Computed values

Calculations on monoclinic ordered Al2S0.5Se2.5 (C2/m) with r²SCAN yield a formation energy of -0.88 eV per atom.
Calculations on GeSiO4 (C2) with MACE-MPA-0 (machine-learned potential) yield a volume of 16.5 Å³ per atom.
Experimentally, InSe (phase not stated) has a density of 5.55 g/cm³. With HSE06, we obtain for InSe (P41212) a density of 4.321 g/cm³, a mean distance to the nearest neighbour of 2.615 Å, a lattice constant a of 7.116 Å, a lattice constant c of 11.77 Å and a mean distance from the Se site to its 3 nearest neighbours of 2.649 Å.
Calculations on monoclinic Cu2NiCo2 (C2/m) (+1% uniaxial strain along [010]) with optPBE-vdW yield a net magnetic moment of 0.72 μB per atom.
Calculations on trigonal WTeO6 (P-3) with GGA-PBEsol yield a volume of 12.3 Å³ per atom.
With HSE06, we obtain for Sn2SiSSe5 (P3m1) (on the lattice of Sn2GeSSe5) a computed band gap of 1.01 eV.
Calculations on cubic SnLi4Sc (F-43m) with r2SCAN-L yield a formation energy of -0.12 eV per atom.
Calculations on hexagonal Cr3La2Si (P63/mmc) with GGA-PBEsol (remark: without LO-TO splitting) yield a highest zone-center phonon frequency of 360 cm⁻¹.